DFT results

[r²SCAN+rVV10] Rb3As2Br9 (P-3m1): average atomic basin volume of rubidium from Bader analysis = 29.5 Å³, average atomic basin volume of arsenic from Bader analysis = 15.6 Å³, average atomic basin volume of bromine from Bader analysis = 36.8 Å³
[r2SCAN] Sc3Ni4Zn intermetallic (R-3m): average atomic basin volume of scandium from Bader analysis = 10.3 Å³, average atomic basin volume of nickel from Bader analysis = 17.7 Å³, average atomic basin volume of zinc from Bader analysis = 14.3 Å³
[r2SCAN] Hf4Zn3In intermetallic (Pmmm): average atomic basin volume of hafnium from Bader analysis = 17.2 Å³, average atomic basin volume of zinc from Bader analysis = 18.9 Å³, average atomic basin volume of indium from Bader analysis = 23.7 Å³
[r2SCAN] CoCePH (P4/nmm): average atomic basin volume of cerium from Bader analysis = 19.1 Å³, average atomic basin volume of cobalt from Bader analysis = 11.2 Å³, average atomic basin volume of phosphorus from Bader analysis = 18.7 Å³, average atomic basin volume of hydrogen from Bader analysis = 8.2 Å³